rhombohedral MnBi2S4 (R-3m, #166), atomically thin sheet, 1L nanosheet / WC / largest on-site spin moment 4.352 μB
InGaN2 (P3m1), Si substituting for N (next to 1 Ga and 3 In), under +0.75% of biaxial strain in the (0001) plane (on the ordered crystal's own axes), 1 in 18 / LAK (remark: doubtful: it includes the strain energy of another functional's geometry) / substitutional energy 5.7 eV
trigonal Hf2TiC3(10-10) (P-3m1, #164), 11.2 Å slab / GGA-PBE / surface energy σ 3.8 J m-2
orthorhombic InGa2N3(100) (Cmc21, #36), 5.0 Å slab / GGA-PBEsol / average distance from each atom to its closest neighbor 1.903 angstrom / geometric slab thickness excluding atomic radii 3.562 angstrom / minimum nearest-neighbour distance 1.837 angstrom
trigonal ordered Mg0.75Cd0.25O (P3m1, #156) / SevenNet-0 (machine-learned potential) / elastic-constant Debye temperature TD 419.4 K
tetragonal In2GaSb3 (I-4m2, #119) / r²SCAN+D4 (remark: doubtful: it includes the strain energy of another functional's geometry) / formation energy per atom -0.2 eV per atom
monoclinic NaLi2N3C3O3 (Cm, #8) / GGA-PBE / bulk modulus B 18 GPa
hexagonal Re7B3 (P63mc, #186), neutral vacant Re site (site 3 of 3), 40 atoms/cell / r2SCAN meta-GGA / electronic DOS in a window of about ±0.4 eV centered on the Fermi energy 0.498 states/eV per atom